formula, symmetry, method, result
Rb2TlAg2Br7, I4/mmm, r2SCAN+rVV10, absorptive part of the interband relative permittivity at 0.5 eV 5.6; absorptive part of the interband relative permittivity at 0.75 eV 6.1; absorptive part of the interband relative permittivity at 1 eV 7.2; absorptive part of the interband relative permittivity at 1.25 eV 5.8; absorptive part of the interband relative permittivity at 1.5 eV 2.7; absorptive part of the interband relative permittivity at 2 eV 0.90
MgHfPdCu, F-43m, r2SCAN, absorptive part of the interband relative permittivity at 0.5 eV 108; absorptive part of the interband relative permittivity at 0.75 eV 40; absorptive part of the interband relative permittivity at 1 eV 20; absorptive part of the interband relative permittivity at 1.25 eV 12; absorptive part of the interband relative permittivity at 1.5 eV 9.0; absorptive part of the interband relative permittivity at 2 eV 6.2
MgZn6Ga8, R-3, r2SCAN, absorptive part of the interband relative permittivity at 0.5 eV 213; absorptive part of the interband relative permittivity at 0.75 eV 124; absorptive part of the interband relative permittivity at 1 eV 80; absorptive part of the interband relative permittivity at 1.25 eV 58; absorptive part of the interband relative permittivity at 1.5 eV 43; absorptive part of the interband relative permittivity at 2 eV 25
TaNb6Zn, Amm2, r2SCAN, absorptive part of the interband relative permittivity at 3 eV 16; absorptive part of the interband relative permittivity at 5 eV 15
MgMn2Pd5, I4/mmm, r2SCAN, absorptive part of the interband relative permittivity at 3 eV 12; absorptive part of the interband relative permittivity at 5 eV 5.0
Hf2Co, C2/m, r2SCAN, absorptive part of the interband relative permittivity at 3 eV 18; absorptive part of the interband relative permittivity at 5 eV 8.5
ScRhAl, P-62m, r2SCAN, absorptive part of the interband relative permittivity at 3 eV 16; absorptive part of the interband relative permittivity at 5 eV 8.2
Ba3In3Sn8, Immm, r2SCAN, absorptive part of the interband relative permittivity at 0.5 eV 77; absorptive part of the interband relative permittivity at 0.75 eV 57; absorptive part of the interband relative permittivity at 1 eV 48; absorptive part of the interband relative permittivity at 1.25 eV 38; absorptive part of the interband relative permittivity at 1.5 eV 31; absorptive part of the interband relative permittivity at 2 eV 20
TaNiB, Cmcm, r2SCAN, absorptive part of the interband relative permittivity at 3 eV 19; absorptive part of the interband relative permittivity at 5 eV 11
Ba4GaI2Br, P2/m, r2SCAN+rVV10, absorptive part of the interband relative permittivity at 0.5 eV 28; absorptive part of the interband relative permittivity at 0.75 eV 16; absorptive part of the interband relative permittivity at 1 eV 11; absorptive part of the interband relative permittivity at 1.25 eV 7.9; absorptive part of the interband relative permittivity at 1.5 eV 5.7; absorptive part of the interband relative permittivity at 2 eV 4.0
CaRh2In9, P6/mmm, r2SCAN, absorptive part of the interband relative permittivity at 0.5 eV 29; absorptive part of the interband relative permittivity at 0.75 eV 35; absorptive part of the interband relative permittivity at 1 eV 36; absorptive part of the interband relative permittivity at 1.25 eV 46; absorptive part of the interband relative permittivity at 1.5 eV 54; absorptive part of the interband relative permittivity at 2 eV 30
LaZn3In, Cmme, r2SCAN, absorptive part of the interband relative permittivity at 3 eV 13; absorptive part of the interband relative permittivity at 5 eV 7.7
La4RhIr2, C2/m, r2SCAN, absorptive part of the interband relative permittivity at 3 eV 16; absorptive part of the interband relative permittivity at 5 eV 7.9
LaAgAuGe2, I-4m2, r2SCAN, absorptive part of the interband relative permittivity at 3 eV 15; absorptive part of the interband relative permittivity at 5 eV 8.6
La4MgAg5, P4/mmm, r2SCAN, absorptive part of the interband relative permittivity at 0.5 eV 65; absorptive part of the interband relative permittivity at 0.75 eV 32; absorptive part of the interband relative permittivity at 1 eV 25; absorptive part of the interband relative permittivity at 1.25 eV 21; absorptive part of the interband relative permittivity at 1.5 eV 18; absorptive part of the interband relative permittivity at 2 eV 15
LaIrAs, I41md, r2SCAN, absorptive part of the interband relative permittivity at 3 eV 11; absorptive part of the interband relative permittivity at 5 eV 9.4